Calculated properties

Within HSE06 hybrid DFT, substitutional palladium in C [#227] (total spin moment of 2 μB in the 0 charge state and 3 μB in the -1 charge state) (remark: the spin is unsure; such energies were too low in their lab check) is found to have a classical (Franck-Condon) emission energy for radiative electron capture at charge 0 of 1.64 eV, a vertical defect-to-conduction-band transition energy, initial charge -1 of 2.05 eV, a vertical luminescence energy for valence-band hole capture, initial defect charge -1 of 3.24 eV and a vertical valence-band-to-defect transition energy, initial charge 0 of 3.66 eV.
The reaction SiH3(NiPr2) → SiH3* + NiPr2* (dissociative adsorption) on bare (101) surface of anatase TiO2 (cell area 1.16 nm²) was studied in rev-vdW-DF2//r2SCAN+rVV10 (remark: not checked against measurements), where its adsorption energy E_ads of the reactant (negative = exothermic) equals -0.74 eV, its energy of reaction from isolated reactants to product equals -0.83 eV and its reaction energy referenced to the separated reactants, for the most favourable site found equals -0.91 eV.
Within HSE06 on r2SCAN geometries, InGaZnO4 (R3m) with Y on 11.1% of the Zn sites (1.4×10²¹ cm⁻³) (crystal with Ga and Zn in separate layers, periodic array of neutral dopants, at the undoped r2SCAN lattice, no spin-orbit coupling) (remark: not checked against measurements) is found to have a Fermi velocity relative to that of the undoped band, corrected for supercell zone folding of 1.02, a retained spectral weight (unfolded band, Fermi surface) of 97 %, an Y-projected weight of the band at EF of 1.1 % and a projected weight of the undoped band on the atom to be replaced, at the Fermi surface of 0.9 %.
An O atom (bonded to 3 Ga; 3.21 Å from the defect) (the lower in coupling of 2 such) at an O vacancy (charge 0; the missing O was bonded to 3 Ga; nearest metals Ga at 1.6 Å, Ga at 1.6 Å, Ga at 2.9 Å, Zn at 3.7 Å and Ga at 3.7 Å) in a-GaZnO (Ga:Zn = 5:1) was studied in r2SCAN meta-GGA (remark: such values missed their lab check; a learned potential made the glass), where its ¹⁷O quadrupolar coupling constant C_Q equals 4.59 MHz and its asymmetry parameter η of the electric field gradient tensor equals 0.39.
Within r2SCAN+rVV10, a bilayer of GaSe-type Ga2SSe (Se-Ga-Ga-S from the bottom) on GaSe in AbbA CaaC stacking (sites lettered from the bottom, anions in capitals, strained to a common lattice) (remark: not checked against measurements) is found to have an E_VBM − E_vac (top-side vacuum, k at 0.17 of Γ→K) of -6.006 eV, a contribution of layer 1 from the bottom to the valence band maximum of 49 %, a contribution of layer 2 from the bottom to the valence band maximum of 51 %, a CBM at Γ vs. vacuum (top surface) of -3.879 eV, a layer-resolved CBM weight (layer 1, numbered bottom to top) of 21 % and a layer-resolved CBM weight (layer 2, numbered bottom to top) of 79 %.
Tellurium substituting for oxygen in baddeleyite-type HfO2 (charge -1, spin 1/2, on the O site with 3 Hf at a mean 2.08 Å, about C1 symmetry, nucleus: Hf with 7 O at 2.05 to 2.24 Å, 3.45 Å from the atom with the most spin) was studied in PBEsol on HSE06 geometries, where its Voronoi spin population of the atom equals 0.014 electrons.
a bilayer of PtSSe (Se-Pt-S from the bottom) on PtSe2 in AbC BcA stacking (sites lettered from the bottom, anions in capitals, strained to a common lattice) was studied in HSE06-D3(BJ) on r2SCAN+rVV10 geometries (remark: not checked against measurements), where its electrostatic potential jump from the vacuum below to the vacuum above equals -753.7 mV.
An ordered monolayer of the sulfonic acid C6H6O3S (R-SO3H → RSO3* + ½ H2, R = phenyl) on bare (110) surface of RuAl (3.99 molecules/nm², 2 per cell) was studied in rev-vdW-DF2 (remark: r2SCAN+rVV10's magnetism here may be an artefact), where its avg. no. of bonds to substrate equals 3 per molecule, its mean d(O_mol–Al_surf) equals 2.10 Å and its mean d(O_mol–Ru_surf) equals 2.24 Å.
Within r2SCAN+rVV10, non-polar orthorhombic Hf0.75Zr0.25O2 (space group Pbcn) doped with 3.12 cat.% Ba and charge-balanced by oxygen vacancies on 1.56% of oxygen sites (σ = 0, single SQS configuration, Hf23Zr8BaO63) is found to have an effective number of nearest neighbors of O of 2.8 and a mean bond length of oxygen atoms of 2.084 Å.
Within harmonic transition-state theory on RPBE//rev-vdW-DF2, the surface reaction SiH2Cl2_ad → SiHCl2_ad + H_ad on Si-terminated WSi2(112) (tetragonal phase) in the presence of 14.5 coadsorbed O per nm² (supercell area of 1.24 nm²) (remark: the surface itself rearranges; it may split as it lands; the layer has a lower arrangement that the search missed; the barrier may be too high, as the path starts above the reactants' lowest state; the layer rearranges into a higher form than its reference, and a lower one may exist; may include a further rebuilding of the surface; the reactant is unbound in this method, so this means little) is found to have a 200 °C forward rate constant, log10(k/s⁻¹) of -17.0, a 300 °C forward rate constant, log10(k/s⁻¹) of -11.9 and a 400 °C forward rate constant, log10(k/s⁻¹) of -8.3.
the reactant complex of the gas-phase ligand exchange PtH(CH3)2Cp + AlH3 → PtH2(CH3)Cp + AlH2(CH3) (multiplicity: singlet) was studied in ωB97X-D3(BJ), where its r_Al–C (bond formed during the reaction) equals 3.09 Å and its Mayer bond order for the aluminum–carbon bond established in the course of the reaction equals 0.04.
Within HSE06 hybrid DFT, Y on Al's site next to a vacancy of O in alpha-Al2O3 [R-3c] (net spin 0 μB at charge +2 and 1 μB at charge +1, in a metastable form at charge +2) (remark: such values missed their lab check) is found to have an energy released on relaxing charge state +2 from the equilibrium geometry of charge state +1 to its own of 1.38 eV, a Huang–Rhys factor on the q = +2 potential energy surface, starting from the q = +1 structure of 21, a ħΩ (charge +2, +2/+1 configuration coordinate) of 55 meV, an energy released on relaxing charge state +1 from the equilibrium geometry of charge state +2 to its own of 1.38 eV, a Huang–Rhys factor on the q = +1 potential energy surface, starting from the q = +2 structure of 21 and a ħΩ (charge +1, +2/+1 configuration coordinate) of 56 meV.
The complex formed by interstitial silicon and substitutional antimony in diamond cubic Si [#227] (net spin moment: 0 μB for charge +3, 1 μB for charge +2, metastable defect configuration for charge +2) was studied in DD-r2SCAN (remark: the pair isn't bound at some charges), where its E(2+/3+) - E_VBM equals 0.21 eV and its E_CBM - E(2+/3+) equals 0.94 eV.
Within r2SCAN molecular dynamics, one impact of a neutral 25 eV Ar atom on β-Si3N4(0001) with 6.0 NH2/nm² and 6.0 NH/nm², then 5.3 HCl/nm² added (incident along the normal, on a line that passes 1.56 Å from Cl 2.5 Å above the top and 0.60 Å from H 0.7 Å above the top, slab at 0 K, depths below the host's highest atom, negative above it) (remark: one trajectory, not a mean) is found to have a nearest-neighbor distance of the projectile at t = 426.2 fs of 3.92 Å.
The complex formed by strontium substituting for hafnium and lanthanum substituting for zirconium in HfZrO4 [#7] (ordered phase of the alloy, minimum-energy defect configuration at each q) was studied in HSE06 hybrid DFT (remark: not checked against measurements), where its relaxation volume ΔV_rel of the 0 charge state equals 28.4 Å^3.
Within DFT (PBEsol), Cd-doped layered hexagonal ZnO (25% of cation sites, layers held flat) (epitaxially strained to the (0001) plane of the wurtzite phase at 0% biaxial strain, single Zn36Cd12O48 SQS) (remark: not checked against measurements) is found to have an a lattice parameter of 3.321 Å and a c of 5.084 Å.